DFT results

amorphous In-Zn oxide (In:Zn = 1:2), O atom (bonded to 2 In and 2 Zn at 1.96 to 2.24 Å), defect-free, quenched sample 1
functional: r²SCAN with semicore states
remark: such values missed their lab check; a learned potential made the glass
¹⁷O C_Q: 3.30 MHz

CH$_2$OH adsorbed on (0001)-oriented Ru precovered with ethylbenzene at 1.3 × 10¹⁴ molecules/cm², 1.59 nm² cell, PhEt: ethylbenzene
functional: rev-vdW-DF2
remark: this method missed its lab check on clean surfaces; the clean surface's cell may differ in width
adsorption energy penalty vs. the clean surface (positive = weaker binding): 0.07 eV

SiO2 on Si(001), O atom (bonded to 1 Si at 1.55 Å; 2.9 Å from the defect's centre; 3.7 Å into the amorphous SiO2 from the interface) at a Si dangling bond (backed by three O) with added O (charge -1; 3.0 Å into the amorphous SiO2 from the interface) in a stack
functional: HSE06
remark: one small model of the interface; a bond of the stack has broken
ground-state intrinsic atomic orbital charge q$_{IAO}$ of O: -0.99 e

a-InGaZnO$_4$ obtained at a quenching rate of 3 K ps⁻¹, Ga atom (bonded to 5 O; 3.98 Å from the defect) at interstitial H (charge -1; as H on metal; nearest metals Zn at 1.8 Å, In at 1.9 Å, Zn at 2.5 Å, In at 3.4 Å and Zn at 3.5 Å)
functional: LAK on r²SCAN geometries
remark: such values missed their lab check; a learned potential made the glass; usually not the lowest form at this charge; includes a lasting rearrangement of the glass
⁷¹Ga quadrupole coupling C_Q (eQV_zz/h): 13.2 MHz